Calculated properties

Crystal; Space group; Functional; Remark; Result
MnCoLi2; P4/mmm; rVV10; doubtful: the cell is unstable against strain in DFT; "elastic constant C11 73.19 GPa; elastic constant C12 103.3 GPa; elastic constant C13 29.23 GPa; elastic constant C33 105.0 GPa; elastic constant C44 30.63 GPa"
Tl8Al; I4/mmm; hybrid DFT (HSE06); -; volume 29.0 Å³/atom